chalcopyrite ZnGeAs2, selenium on the arsenic site, under +3% of biaxial strain in the (001) plane, 1 in 16 by PET-OMat-S (machine-learned potential) → substitution energy -0.1 eV
Sn4As3P (space group Pm-3m), Se substituting for P, 1 in 4 by DFT-PBEsol (remark: doubtful: it includes the strain energy of another functional's geometry) → substitution energy -0.9 eV
GeSiO4 (space group P-421m), Sn substituting for Ge, 1 in 4 by DFT-PBE → substitution energy 0.8 eV
Ge3Si2C (space group Cm, monoclinic), arsenic on the germanium site (next to 1 C), 1 in 18 by DFT-PBE (remark: doubtful: it includes the strain energy of another functional's geometry) → substitution energy 0.5 eV
tantalum niobium oxide (TaNbO5) (space group Pm, monoclinic), tungsten on the tantalum site, under +2.4% of biaxial strain in the (001) plane (on the ordered crystal's own axes), 1 in 4 by DFT (LDA) (remark: doubtful: it includes the strain energy of another functional's geometry) → substitution energy 2.9 eV
SnSiO4 (space group P-421m, tetragonal), titanium on the tin site, 1 in 4 by DFT-PBEsol (remark: doubtful) → substitution energy -4.2 eV
yttrium lutetium scandium oxide (Y2LuScO6) (space group P3m1, trigonal), magnesium on the yttrium site (site 2 of 2), 1 in 8 by DFT-PBE → substitution energy 4.7 eV
Ag3In2BiO6 (space group C2/m), Ti substituting for In, 1 in 6 by DFT-PBEsol → substitution energy -3.1 eV
La3CuGeSe7 (space group P63, hexagonal), arsenic on the selenium site (site 1 of 3), 1 in 14 by SCAN (remark: doubtful: it includes the strain energy of another functional's geometry) → substitution energy 2.3 eV
SnGe4C (space group P3m1, trigonal), antimony on the tin site, 1 in 4 by DFT-PBE (remark: doubtful: it includes the strain energy of another functional's geometry) → substitution energy 0.0 eV
molybdenum silicide (MoSi2) (space group Fmmm, orthorhombic), manganese on the molybdenum site, under +0.75% of biaxial strain in the (110) plane, 1 in 9 by DFT (LDA) (remark: doubtful: it includes the strain energy of another functional's geometry) → substitution energy 1.2 eV
wurtzite GaN (space group P63mc), S substituting for N, 1 in 18 by DFT-r2SCAN (remark: doubtful: it includes the strain energy of another functional's geometry) → substitution energy 2.4 eV